DFT (r2SCAN) gives the Ti3NbAl2(10-10) surface in P-3m1, no. 164 an E_surf of 2.33 J/m^2.

r2SCAN+rVV10 predicts that the (10-11) surface of Co2SbO6 in P-31m has an E_surf of 1.54 J/m^2.

DFT (r2SCAN) gives the YInSe3(10-17) surface in R3m, no. 160 an E_surf of 0.47 J/m^2.

DFT (r2SCAN) gives the (10-2) surface of YAg8Ga7O16 in P1 an E_surf of 0.97 J/m^2.

r2SCAN+rVV10 gives the Y6MoO12(21-31) surface in R-3, no. 148 an E_surf of 1.14 J/m^2.

DFT (r2SCAN) predicts that a (0 0 1)-oriented surface of NbO(PO4) in P4/n, no. 85 has an E_surf of 0.40 J/m^2.

DFT (r2SCAN) predicts that the (001) surface of PtO in P42/mmc has an E_surf of 1.14 J/m^2.

r2SCAN+rVV10 predicts that the LuB4(0 0 1) surface in P4/mbm, no. 127 has an E_surf of 2.58 J/m^2.

DFT (r2SCAN) predicts that the (10-14) surface of Ta6Fe7 in R-3m has an E_surf of 3.07 J/m^2.

DFT (r2SCAN) predicts that the BaAu2SnS4(0 1 0) surface in C2221, no. 20 has an E_surf of 0.34 J/m^2.

DFT (r2SCAN) gives the (100) surface of Nb2NiAs in P21/m (no spin) an E_surf of 1.88 J/m^2.

DFT (r2SCAN) gives the Mn6ZnGaN2(1 0 0) surface in P4/mmm, no. 123 an E_surf of 1.24 J/m^2.

r2SCAN+D4 predicts that the TbB(01-18) surface in R-3m, no. 166 has an E_surf of 1.26 J/m^2.

r2SCAN+rVV10 predicts that the HoSbTe3(01-18) surface in R3m, no. 160 has an E_surf of 0.48 J/m^2.

DFT (r2SCAN) gives the Gd2Al3(1 2 0) surface in Fdd2, no. 43 an E_surf of 1.22 J/m^2.

DFT (r2SCAN) gives the BaNb4O11(11-20) surface in P6322, no. 182 an E_surf of 0.83 J/m^2.

DFT (r2SCAN) gives the triclinic Mg2B2O5(1 0 -2) surface an E_surf of 0.60 J/m^2.

DFT (r2SCAN) predicts that the double perovskite Sr2InTaO6(1 1 -1) surface has an E_surf of 1.28 J/m^2.

r2SCAN+rVV10 predicts that the TlTeF5(0 0 1) surface in Pnma, no. 62 has an E_surf of 0.24 J/m^2.

DFT (r2SCAN) gives the HfRh6SiP3(30-31) surface in P-6, no. 174 an E_surf of 1.71 J/m^2.

DFT (r2SCAN) predicts that the CuAlSnS4(0 0 1) surface in P4122, no. 91 has an E_surf of 0.51 J/m^2.

DFT (r2SCAN) predicts that the Chevrel-phase LaMo6S8(01-12) surface has an E_surf of 0.71 J/m^2.

DFT (r2SCAN) gives the (211) surface of NbOs in Pm-3m an E_surf of 2.19 J/m^2.

r2SCAN+rVV10 gives the BaBr4(0 1 0) surface in P-1, no. 2 an E_surf of 0.17 J/m^2.